Simulation summary

compound & space group & theory & result \\
\hline
Sr4AlRuO8 & Cmmm & r2SCAN & electron effective mass for density of states calculations 6.0 m₀; conduction band effective density of states Nc at room temperature 3.7e+20 cm^-3; spacing of the two lowest conduction bands in the spin channel of the CBM 0.01 eV; hole effective mass 4.7 m₀; density-of-states mass md* for holes 6.4 m₀; valence band effective density of states Nv at room temperature 4.1e+20 cm^-3 \\
IrSeCl & P3m1 & r²SCAN+rVV10 & electron effective mass for density of states calculations 4.3 m₀; conduction band effective density of states Nc at room temperature 2.2e+20 cm^-3; energy of the next conduction band above the lowest one 0.03 eV; hole effective mass 1.2 m₀; density-of-states mass md* for holes 4.6 m₀; valence band effective density of states Nv at room temperature 2.5e+20 cm^-3 \\
TlBe2WF8 & R-3 & r²SCAN+U & electron effective mass for density of states calculations 0.42 m₀; conduction band effective density of states Nc at room temperature 6.8e+18 cm^-3; spacing of the two lowest conduction bands in the spin channel of the CBM 2.02 eV; separation between Ec↑ and Ec↓ 0.25 eV; hole effective mass 12 m₀; density-of-states mass md* for holes 5.4 m₀ \\
CuLaBr4 & C2/c & r²SCAN+rVV10 & electron effective mass for density of states calculations 36 m₀; conduction band effective density of states Nc at room temperature 5.5e+21 cm^-3; energy of the next conduction band above the lowest one 0.00 eV; hole effective mass 2.1 m₀; density-of-states mass md* for holes 1.9 m₀; valence band effective density of states Nv at room temperature 6.5e+19 cm^-3 \\
ZrCdTlF7 & Cmcm & r2SCAN & electron effective mass for density of states calculations 1.7 m₀; conduction band effective density of states Nc at room temperature 5.6e+19 cm^-3; energy of the next conduction band above the lowest one 0.50 eV; hole effective mass 5.5 m₀; density-of-states mass md* for holes 11 m₀; valence band effective density of states Nv at room temperature 9.5e+20 cm^-3 \\
NaCu2AsSe4 & I-42m & r2SCAN & electron effective mass for density of states calculations 0.14 m₀; conduction band effective density of states Nc at room temperature 1.3e+18 cm^-3; energy of the next conduction band above the lowest one 1.72 eV; hole effective mass 0.77 m₀; density-of-states mass md* for holes 1.6 m₀; valence band effective density of states Nv at room temperature 4.9e+19 cm^-3 \\
Co2CeCs2O6 & R-3m & r²SCAN+U & electron effective mass for density of states calculations 22 m₀; conduction band effective density of states Nc at room temperature 2.7e+21 cm^-3; spacing of the two lowest conduction bands in the spin channel of the CBM 0.00 eV; hole effective mass 11 m₀; density-of-states mass md* for holes 15 m₀; valence band effective density of states Nv at room temperature 1.4e+21 cm^-3 \\
RhRb4O4 & I4/m & r2SCAN & electron effective mass for density of states calculations 23 m₀; conduction band effective density of states Nc at room temperature 2.7e+21 cm^-3; spacing of the two lowest conduction bands in the spin channel of the CBM 0.00 eV; hole effective mass 46 m₀; density-of-states mass md* for holes 17 m₀; valence band effective density of states Nv at room temperature 1.7e+21 cm^-3 \\